Relaxed structures from a DFT study of one impact of a neutral 5 eV O atom on a rearranged form of amorphous Si3N4 with F and NH; incident along the normal, on a line that passes 1.77 Å from H 0.7 Å above the top and 1.30 Å from N at the top

They can include metastable forms, forms that only their symmetry keeps from distorting, and reference structures, such as a clean host or a free molecule. Many lattices were held, and may come from another functional. Learned potentials proposed many of the starting structures, and made any amorphous part.

A slab after an impact (10 F, 36 H, 82 N, 1 O and 62 Si atoms), relaxed in r2SCAN with the first 54 atoms held:
191
Lattice="-10.1355 10.8538 0 -11.3213 -10.8538 0 0 0 22.8" pbc="T T F"
H -9.133 -6.306 2
H -8.54 4.547 2
H -11.556 -6.593 2.169
H -15.703 2.331 2.18
H -4.975 2.331 2.18
H -10.963 4.261 2.169
H -18.052 -3.519 2.398
H -7.324 -3.519 2.398
H -15.069 -2.802 2.417
H -4.34 -2.802 2.417
H -17.973 2.948 2.589
H -7.245 2.948 2.589
H -15.792 -0.397 2.727
H -5.063 -0.397 2.727
H -16.229 4.859 2.786
H -5.5 4.859 2.786
Si -10.314 -6.276 2.898
Si -9.721 4.578 2.898
H -9.366 -2.286 3.009
H -8.773 8.568 3.009
H -11.715 -9.051 3.179
H -11.122 1.802 3.179
N -7.587 -3.935 3.282
N -6.995 6.919 3.282
N -13.239 -4.598 3.483
H -19.083 -0.472 3.474
H -8.355 -0.472 3.474
Si -16.265 1.868 3.478
Si -5.536 1.868 3.478
N -17.746 2.662 3.536
N -7.018 2.662 3.536
N -12.646 6.255 3.483
H -10.863 -1.938 3.608
N -15.983 0.144 3.553
N -5.254 0.144 3.553
H -12.725 0.884 3.606
H -1.996 0.884 3.606
H -10.27 8.916 3.608
N -10.362 -4.662 3.706
Si -14.621 -3.364 3.714
Si -3.893 -3.364 3.714
N -9.769 6.191 3.706
N -13.318 0.096 3.828
N -2.59 0.096 3.828
Si -6.53 -5.104 3.882
Si -9.091 -3.468 3.867
Si -5.938 5.75 3.882
Si -8.498 7.385 3.867
N -11.715 -2.3 4.019
N -11.122 8.554 4.019
N -10.128 -7.307 4.276
N -9.535 3.546 4.276
N -18.792 -0.411 4.433
N -8.064 -0.411 4.433
Si -11.819 -3.996 4.267
Si -11.227 6.842 4.261
Si -11.461 -8.421 4.518
N -15.893 -4.234 4.549
Si -10.867 2.411 4.522
N -5.165 -4.215 4.55
N -12.948 -7.492 4.725
Si -14.776 0.46 4.651
Si -4.049 0.471 4.654
N -12.366 3.335 4.734
Si -8.42 -7.427 4.806
Si -13.34 -5.795 4.821
N -14.254 -2.109 4.791
N -3.523 -2.107 4.78
Si -12.771 -1.194 4.813
Si -2.046 -1.22 4.781
N -15.086 2.161 4.781
N -4.352 2.162 4.78
Si -7.833 3.422 4.806
Si -12.758 5.028 4.791
N -7.431 -5.994 5.12
N -6.857 4.86 5.12
N -8.348 7.856 5.548
N -10.887 -9.748 5.601
N -8.935 -3.023 5.574
Si -7.851 -1.607 5.641
Si -19.273 0.8 5.592
Si -8.566 0.793 5.602
N -10.285 1.095 5.606
Si -13.88 3.028 5.64
Si -3.129 3.026 5.623
N -12.239 -4.85 5.727
Si -18.579 -1.594 5.652
N -11.667 5.966 5.698
N -14.144 4.737 5.843
N -14.728 -6.125 5.867
N -18.415 2.239 6.036
N -7.676 2.225 6.033
N -17.049 -2.128 6.118
N -6.303 -2.119 6.108
Si -15.366 -1.843 6.095
Si -4.626 -1.835 6.087
Si -15.586 -4.621 6.241
Si -4.824 -4.617 6.234
N -15.043 -0.142 6.262
N -4.244 -0.147 6.262
N -12.458 -0.476 6.416
N -1.641 -0.74 6.561
N -8.196 -0.354 6.812
N -18.931 -0.33 6.811
Si -7.315 -5.768 6.853
N -2.457 2.057 6.932
Si -6.775 5.107 6.853
Si -11.399 -10.688 7.045
Si -10.947 0.088 7.008
N -13.272 2.139 7.008
N -14.861 -3.209 7.077
N -4.09 -3.183 7.072
Si -8.765 7.118 7.126
Si -9.344 -3.793 7.161
Si -13.728 0.437 7.183
Si -2.964 0.405 7.233
N -16.999 -4.527 7.269
N -6.226 -4.527 7.276
N -8.402 5.379 7.348
N -8.935 -5.507 7.351
Si -12.033 -5.161 7.377
Si -11.447 5.71 7.353
N -16.78 3.709 7.596
N -6.099 3.743 7.621
N -10.441 7.129 7.559
N -11.477 -6.791 7.706
Si -17.37 -2.839 7.744
Si -6.585 -2.836 7.729
Si -17.802 2.375 7.695
Si -7.075 2.385 7.689
N -10.894 4.081 7.721
N -10.949 -3.908 7.81
Si -11.141 8.683 7.82
N -10.536 -1.308 7.922
Si -12.518 -8.156 8.035
Si -11.937 2.693 8.037
N -9.807 9.635 7.963
N -8.266 -2.824 8.199
N -7.731 8.029 8.195
N -11.546 -9.526 8.332
Si -9.855 -6.623 8.35
Si -18.149 -0.26 8.324
Si -7.337 -0.243 8.27
N -10.968 1.293 8.302
Si -9.27 4.227 8.347
N -13.432 -5.061 8.371
N -17.041 1.051 8.404
N -6.264 1.07 8.388
H -16.203 3.911 8.409
H -5.542 3.969 8.441
N -12.834 5.815 8.371
N -9.124 -8.165 8.619
Si -14.197 -3.574 8.607
N -8.548 2.668 8.607
Si -13.539 7.34 8.603
N -16.871 -1.43 8.703
N -6.097 -1.419 8.687
Si -11.43 -2.544 8.751
N -14.25 0.157 8.799
N -3.511 0.206 8.815
N -12.393 8.536 8.963
N -13.06 -2.452 9.142
Si -9.287 -1.619 9.075
H -12.863 5.13 9.121
H -13.428 -5.715 9.152
Si -15.922 -0.03 9.153
Si -5.151 -0.014 9.175
Si -10.094 -9.433 9.35
Si -9.518 1.389 9.299
F -13.348 -7.79 9.362
H -13.394 -1.52 9.397
N -8.592 -0.088 9.438
F -12.701 3.027 9.412
Si -8.74 9.149 9.356
N -19.382 -0.058 9.479
H -2.881 0.214 9.612
H -13.748 0.619 9.558
F -15.311 -3.723 9.745
F -9.999 -5.946 9.793
F -4.457 -3.601 9.792
F -9.401 4.904 9.788
H -11.934 8.442 9.882
N -10.369 -2.38 10.122
O -9.943 8.605 10.357
F -15.938 0.139 10.736
F -10.002 1.814 10.748
F -10.611 -8.914 10.757
H -10.176 -3.115 10.791
F -5.213 0.13 10.756
H -8.345 7.426 10.899
N -8.474 8.446 10.956
